Task: estimate the rev-vdW-DF2 result for AlBr₂I on Al-terminated gamma-TiAl(110).
Answer: zero-point energy change on adsorption 0 eV, net Bader charge on the adsorbate -1.28 e, work function change on adsorption (one adsorbate per 1.37 nm²) 0.43 eV and highest harmonic wavenumber of the adsorbate 292 cm-1

Task: estimate the rev-vdW-DF2 result for CH₃CH₂CH₂CH₃ on the (111) surface of rhodium.
Answer: zero-point energy change on adsorption -0.05 eV, net Bader charge on the adsorbate 0.01 e, work function change on adsorption (one adsorbate per 1.01 nm²) -0.60 eV and highest harmonic wavenumber of the adsorbate 3007 cm-1

Task: estimate the rev-vdW-DF2 result for cyclic surface species [C(CH₂CH₃)CH₂CH₂CH₂CH] on the Si termination of CoSi₂(111).
Answer: zero-point energy change on adsorption 0.01 eV, net Bader charge on the adsorbate 0.03 e, work function change on adsorption (one adsorbate per 1.12 nm²) -0.59 eV and highest harmonic wavenumber of the adsorbate 3081 cm-1

Q: What does rev-vdW-DF2 give for an atomic Cl adsorbate on the Si-terminated TiSi(210) slab (bulk lattice parameters b < c < a)?
A: The zero-point energy change on adsorption is 0.03 eV, the net Bader charge on the adsorbate is -0.58 e, the work function change on adsorption (one adsorbate per 0.97 nm²) is 0.49 eV and the highest harmonic wavenumber of the adsorbate is 296 cm-1.

Task: estimate the rev-vdW-DF2 result for the SiCl₃OC(CH₃)(CHC(CH₃)(O)) adsorbate on the Si-terminated PtSi(011) slab (bulk lattice constants b < a < c) (remark: a lower, chelated state may have been missed).
Answer: zero-point energy change on adsorption 0.01 eV, net Bader charge on the adsorbate -1.38 e, work function change on adsorption (one adsorbate per 1.58 nm²) -0.14 eV and highest harmonic wavenumber of the adsorbate 3079 cm-1

Q: What does rev-vdW-DF2 give for Al(C₂H₅)₂Cl adsorbed on the Al/Ni-terminated NiAl(110) surface?
A: The zero-point energy change on adsorption is -0.01 eV, the net Bader charge on the adsorbate is -0.17 e, the work function change on adsorption (one adsorbate per 0.94 nm²) is 0.02 eV and the highest harmonic wavenumber of the adsorbate is 2991 cm-1.

Task: estimate the rev-vdW-DF2 result for CH₃NH₂ adspecies on the Si-terminated (011) surface of IrSi (cell axes b < a < c).
Answer: zero-point energy change on adsorption 0.1 eV, net Bader charge on the adsorbate 0.00 e, work function change on adsorption (one adsorbate per 1.57 nm²) -0.85 eV and highest harmonic wavenumber of the adsorbate 3363 cm-1

Q: What does rev-vdW-DF2 give for HF on the (110) surface of molybdenum?
A: The zero-point energy change on adsorption is 0.01 eV, the net Bader charge on the adsorbate is -0.13 e, the work function change on adsorption (one adsorbate per 1.12 nm²) is 0.02 eV and the highest harmonic wavenumber of the adsorbate is 3126 cm-1.

Task: estimate the rev-vdW-DF2 result for CH₃I adsorbed on the Si-terminated (10-11) surface of hexagonal MoSi₂.
Answer: zero-point energy change on adsorption 0.02 eV, net Bader charge on the adsorbate 0.09 e, work function change on adsorption (one adsorbate per 1.07 nm²) -0.53 eV and highest harmonic wavenumber of the adsorbate 3104 cm-1

Task: estimate the rev-vdW-DF2 result for Al(CH₃CH(CH₂)CH₃)3 adspecies on the (110) surface of Al/Rh-terminated RhAl (remark: some starts fell apart, so it may be short-lived).
Answer: zero-point energy change on adsorption -0.1 eV, net Bader charge on the adsorbate 0.02 e, work function change on adsorption (one adsorbate per 1.77 nm²) -0.48 eV and highest harmonic wavenumber of the adsorbate 3019 cm-1

Task: estimate the rev-vdW-DF2 result for BH₂OC(CH₃)(CHC(CH₃)(O)) on Ru(0001).
Answer: zero-point energy change on adsorption -0.15 eV, net Bader charge on the adsorbate -0.88 e, work function change on adsorption (one adsorbate per 1.02 nm²) -0.81 eV and highest harmonic wavenumber of the adsorbate 3039 cm-1

Q: What does rev-vdW-DF2 give for tmeda adsorbed on Co/Si-terminated CoSi(100) (tmeda: tetramethylethylenediamine)?
A: The zero-point energy change on adsorption is 0.11 eV, the net Bader charge on the adsorbate is 0.11 e, the work function change on adsorption (one adsorbate per 1.17 nm²) is -1.45 eV and the highest harmonic wavenumber of the adsorbate is 3040 cm-1.